First-principles data

| Compound | Case | Method | Remark | Arrhenius Ea of the reaction from the adsorbed state at 250 °C [eV] | log10 of the frequency factor for reaction of the adsorbed molecule in s⁻¹ at 250 °C | log10 of the rate constant from the adsorbed state in s⁻¹ at 250 °C | log10 of the backward rate constant (s⁻¹) at 250 °C | log10 of the reactive sticking coefficient at 250 °C |
|---|---|---|---|---|---|---|---|---|
| clean (111) surface of copper | reaction SiH2(NEt2)2 → C8H21N2Si* + H* (by C-H scission; SiH2(NEt2)2 = bis(diethylamino)silane) at a full inhibitor layer of aniline (bound by aniline → C6H6N* + ½ H2; 5.4 per nm²), less one molecule per cell,, supercell area 1.48 nm², p_gas = 10 Pa | transition-state theory on r²SCAN+rVV10 | not checked against measurements; with estimated vibrations | 1.95 | 12.2 | -6.5 | 8.7 | -20.9 |